{"formula": "TiRu on top of ZnO(0001)", "xc": "DFT (r2SCAN)", "interfacial energy per unit area (γ_int) [J/m^2]": -0.87}